{"formula": "dried amorphous SiO2, with strained, exposed Si and 1.4 free OH per nm²", "case": "Mo atom (bonded to 12 C, and to Si of the surface) of intact adsorbed Mo(C6H6)2, coverage 0.69 per nm²", "xc": "r2SCAN ΔSCF on r2SCAN+rVV10 geometries", "remark": "its lab check passed, but had no case like this; one small patch, and a learned potential made the glass; the surface is metastable, as it has a lower form; its calibration, in a metal, may not carry over; less sure for a transition metal in a compound", "core-level Mo 3d5/2 binding energy (from the vacuum level of the adsorbate-free surface, calibrated to one measured line) [eV]": 234.26}
{"formula": "clean Mo(110)", "case": "surface Mo atom (bonded to 10 Mo, and to Cl and Si of the adsorbate; 0.1 Å above the adsorbate-free surface's top heavy atom; one of 3 alike) beside reacted SiMeCl3 (split into CH3Si (on Mo) and 3 × Cl (on Mo)), at a coverage of 0.89/nm²", "xc": "RPBE ΔSCF on r2SCAN+rVV10 geometries", "remark": "its lab check passed, but had no case like this; other products may be lower", "core-level Mo 3d5/2 binding energy (from the Fermi level, calibrated to one measured line) [eV]": 227.85, "core-level Mo 3d5/2 binding-energy shift (relative to the substrate's own line) [eV]": -0.04}